Task: estimate the r²SCAN result for Y2CoPtAl4 (space group Amm2).
Answer: elastic tensor component C11 162 GPa, elastic tensor component C12 91.9 GPa, elastic tensor component C13 57.4 GPa, elastic tensor component C22 185 GPa, elastic tensor component C23 66.7 GPa and elastic tensor component C33 138 GPa

Task: estimate the r²SCAN+U result for MnFeTi2O6 (space group P1).
Answer: elastic tensor component C45 0.0 GPa, elastic tensor component C46 5.7 GPa and elastic tensor component C56 -6.8 GPa

Task: estimate the r²SCAN+U result for SrCaCo(PO4)2 (space group P-1).
Answer: elastic tensor component C11 122 GPa, elastic tensor component C12 55.3 GPa, elastic tensor component C13 64.2 GPa, elastic tensor component C22 166 GPa, elastic tensor component C23 54.5 GPa and elastic tensor component C33 140 GPa

Task: estimate the r²SCAN result for CoAs (space group Pnma).
Answer: elastic tensor component C11 288 GPa, elastic tensor component C12 127 GPa, elastic tensor component C13 115 GPa, elastic tensor component C22 273 GPa, elastic tensor component C23 100 GPa and elastic tensor component C33 226 GPa

Q: What does r²SCAN give for ordered Hf0.5Zr0.5Ni2 (space group F-43m)?
A: The elastic tensor component C11 is 295 GPa, the elastic tensor component C12 is 134 GPa and the elastic tensor component C44 is 92.2 GPa.

Q: What does r²SCAN give for CaPt4In6 (space group I-42m)?
A: The elastic tensor component C11 is 174 GPa, the elastic tensor component C12 is 60.3 GPa, the elastic tensor component C13 is 72.9 GPa, the elastic tensor component C33 is 182 GPa, the elastic tensor component C44 is 44.3 GPa and the elastic tensor component C66 is 32.0 GPa.

Q: What does r²SCAN+rVV10 give for C6H16Br4Cu2N2 (space group P2_1/c)?
A: The elastic tensor component C44 is 8.6 GPa, the elastic tensor component C55 is 7.4 GPa, the elastic tensor component C66 is 10.9 GPa, the elastic tensor component C15 is -5.5 GPa, the elastic tensor component C25 is -1.0 GPa and the elastic tensor component C35 is 8.3 GPa.

Task: estimate the r²SCAN result for CaPd3F9 (space group Cc).
Answer: elastic tensor component C44 13.0 GPa, elastic tensor component C55 23.3 GPa, elastic tensor component C66 17.6 GPa, elastic tensor component C15 -9.2 GPa, elastic tensor component C25 5.0 GPa and elastic tensor component C35 3.1 GPa

Task: estimate the r²SCAN result for Nb2CoIrSn2 (space group Pm).
Answer: elastic tensor component C46 -5.9 GPa

Q: What does r²SCAN give for Zr3RhAu2Zn3 (space group P-62m)?
A: The elastic tensor component C11 is 234 GPa, the elastic tensor component C12 is 109 GPa, the elastic tensor component C13 is 111 GPa, the elastic tensor component C33 is 156 GPa and the elastic tensor component C44 is 59.3 GPa.

Q: What does r²SCAN+rVV10 give for C6H9N5O4 (space group P-1)?
A: The elastic tensor component C24 is 7.8 GPa, the elastic tensor component C25 is 1.2 GPa, the elastic tensor component C26 is 3.8 GPa, the elastic tensor component C34 is 0.6 GPa, the elastic tensor component C35 is -7.9 GPa and the elastic tensor component C36 is 1.1 GPa.

Task: estimate the r²SCAN result for Cu3SbSe4 (space group Pmn21).
Answer: elastic tensor component C44 20.1 GPa, elastic tensor component C55 20.1 GPa and elastic tensor component C66 23.1 GPa

Q: What does r²SCAN give for Sr2MgAg3 (space group Cm)?
A: The elastic tensor component C46 is 4.9 GPa.

Task: estimate the r²SCAN result for Sc6Zn5In (space group Immm).
Answer: elastic tensor component C11 165 GPa, elastic tensor component C12 62.4 GPa, elastic tensor component C13 15.0 GPa, elastic tensor component C22 117 GPa, elastic tensor component C23 62.6 GPa and elastic tensor component C33 162 GPa

Q: What does r²SCAN give for TaIrGa (space group P-62m)?
A: The elastic tensor component C11 is 412 GPa, the elastic tensor component C12 is 199 GPa, the elastic tensor component C13 is 145 GPa, the elastic tensor component C33 is 383 GPa and the elastic tensor component C44 is 104 GPa.

Task: estimate the r²SCAN result for Hf3Ga2Sb (space group Pbcm).
Answer: elastic tensor component C44 80.5 GPa, elastic tensor component C55 53.8 GPa and elastic tensor component C66 76.8 GPa

Task: estimate the r²SCAN result for GdVB4 (space group Pbam).
Answer: elastic tensor component C11 490 GPa, elastic tensor component C12 63.5 GPa, elastic tensor component C13 106 GPa, elastic tensor component C22 492 GPa, elastic tensor component C23 110 GPa and elastic tensor component C33 348 GPa

Task: estimate the r²SCAN result for Rh7Sb (space group Fm-3m).
Answer: elastic tensor component C11 371 GPa, elastic tensor component C12 193 GPa and elastic tensor component C44 157 GPa

Task: estimate the r²SCAN result for Ca3NiSi3 (space group C2/m).
Answer: elastic tensor component C46 19.9 GPa

Q: What does r²SCAN give for SrLa4Ag5 (space group P4/mmm)?
A: The elastic tensor component C11 is 67.7 GPa, the elastic tensor component C12 is 38.6 GPa, the elastic tensor component C13 is 38.7 GPa, the elastic tensor component C33 is 70.5 GPa, the elastic tensor component C44 is 20.4 GPa and the elastic tensor component C66 is 22.9 GPa.

Task: estimate the r²SCAN+rVV10 result for TaPdTe5 (space group Cmcm).
Answer: elastic tensor component C11 101 GPa, elastic tensor component C12 7.9 GPa, elastic tensor component C13 29.5 GPa, elastic tensor component C22 36.2 GPa, elastic tensor component C23 16.0 GPa and elastic tensor component C33 120 GPa

Task: estimate the r²SCAN result for Ba3Si23 (space group Pm-3n).
Answer: elastic tensor component C11 156 GPa, elastic tensor component C12 48.6 GPa and elastic tensor component C44 52.7 GPa

Task: estimate the r²SCAN result for Ca2AgF6 (space group P-1).
Answer: elastic tensor component C11 108 GPa, elastic tensor component C12 34.6 GPa, elastic tensor component C13 63.6 GPa, elastic tensor component C22 129 GPa, elastic tensor component C23 50.8 GPa and elastic tensor component C33 124 GPa

Task: estimate the r²SCAN result for K2Se2O7 (space group C2/c).
Answer: elastic tensor component C11 50.0 GPa, elastic tensor component C12 13.2 GPa, elastic tensor component C13 15.7 GPa, elastic tensor component C22 51.5 GPa, elastic tensor component C23 14.5 GPa and elastic tensor component C33 51.6 GPa

Q: What does r²SCAN+rVV10 give for BaZnAl (space group Cmcm) (remark: elastically unstable)?
A: The elastic tensor component C44 is 8.8 GPa, the elastic tensor component C55 is 17.9 GPa and the elastic tensor component C66 is -9.2 GPa.

Q: What does r²SCAN+U give for Sr4Mn2O7 (space group P2_1/c)?
A: The elastic tensor component C44 is 73.1 GPa, the elastic tensor component C55 is 62.1 GPa, the elastic tensor component C66 is 66.4 GPa, the elastic tensor component C15 is 6.3 GPa, the elastic tensor component C25 is 0.8 GPa and the elastic tensor component C35 is 9.8 GPa.

Q: What does r²SCAN+rVV10 give for HfSbSe4 (space group C2/m)?
A: The elastic tensor component C44 is 28.8 GPa, the elastic tensor component C55 is 21.9 GPa, the elastic tensor component C66 is 18.3 GPa, the elastic tensor component C15 is -6.8 GPa, the elastic tensor component C25 is -11.8 GPa and the elastic tensor component C35 is -26.5 GPa.

Q: What does r²SCAN+rVV10 give for Tm(OH)2Cl (space group P21/m)?
A: The elastic tensor component C44 is 32.6 GPa, the elastic tensor component C55 is 21.3 GPa, the elastic tensor component C66 is 60.1 GPa, the elastic tensor component C15 is -17.4 GPa, the elastic tensor component C25 is 9.8 GPa and the elastic tensor component C35 is -5.3 GPa.

Task: estimate the r²SCAN result for Tl2MnAs2S5 (space group Cmce).
Answer: elastic tensor component C11 37.0 GPa, elastic tensor component C12 10.8 GPa, elastic tensor component C13 14.4 GPa, elastic tensor component C22 35.4 GPa, elastic tensor component C23 13.1 GPa and elastic tensor component C33 29.3 GPa

Q: What does r²SCAN give for Mn3Sc3S8 (space group C2/m)?
A: The elastic tensor component C46 is 8.6 GPa.

Task: estimate the r²SCAN result for Sr2SiF8 (space group C2/m) (remark: elastically unstable).
Answer: elastic tensor component C11 144 GPa, elastic tensor component C12 14.3 GPa, elastic tensor component C13 60.9 GPa, elastic tensor component C22 114 GPa, elastic tensor component C23 23.7 GPa and elastic tensor component C33 140 GPa

Task: estimate the r²SCAN result for Pr2O2Se (space group P-3m1).
Answer: elastic tensor component C11 172 GPa, elastic tensor component C12 76.3 GPa, elastic tensor component C13 68.2 GPa, elastic tensor component C33 174 GPa, elastic tensor component C44 64.9 GPa and elastic tensor component C14 -3.5 GPa